Simulation summary

r²SCAN predicts that Al2GaP2As in Imm2 has a formation energy of -0.63 eV per atom.

GGA-PBEsol gives Cr5Fe3 in Cmmm a formation energy of 0.07 eV per atom.

GGA-PBEsol gives ordered AuAlSe0.5S1.5 in C2 a formation energy of -0.58 eV per atom.

GGA-PBEsol predicts that IrCuC4 in Cmmm has a formation energy of 2.12 eV per atom.

WC predicts that Sc2Ru4GaTl in P4/mmm (remark: doubtful: it includes the strain energy of another functional's geometry) has a formation energy of -0.22 eV per atom.

MACE-MPA-0+D3(BJ) (machine-learned potential) gives C16H10ZnN4O2 in P-1 (remark: doubtful: it relaxed to a cell whose proportions differ from the given one's by over 8%) a formation energy of -0.20 eV per atom.

mBEEF gives Ac2HfN2O2 in I4/mmm a formation energy of -2.58 eV per atom.

GGA-PBEsol gives TaNbSe5 in Pm a formation energy of -0.38 eV per atom.